1. KLaSn2O6 in Pmm2: MACE-MPA-0 (machine-learned potential) shear modulus (Hill average) 81.99 GPa, Young's modulus (Hill average) 207.5 GPa, Poisson's ratio (Hill average) 0.266, longitudinal speed of sound in a polycrystal 6.464 km/s, transverse speed of sound in a polycrystal 3.652 km/s, elastic Debye temperature 504.0 K